Simulation summary

tetragonal Mo2B (I4/mcm), (103) surface by r2SCAN → electron work function 4.36 eV